Calculated properties

Crystal; System; Functional; Remark; log10(k_f/s⁻¹) at 400 °C starting from the adsorbed pre-reaction complex
hydroxylated α-cristobalite SiO2(101) (single silanols, 4.9 OH/nm²); "reaction O-GaEt(OH)* + H2O → O-Ga(OH)2* + C2H6 (co-reactant's ligand exchange; following O-H* + GaEt3 → O-GaEt2* + C2H6 and then O-GaEt2* + H2O → O-GaEt(OH)* + C2H6; the grafted Ga is bonded to one O and one OH of the surface), 1.63 nm² cell"; transition-state theory on rev-vdW-DF2//r²SCAN+rVV10; "r2SCAN+rVV10 missed its lab check on barriers; a higher saddle may lie on the way"; 1.0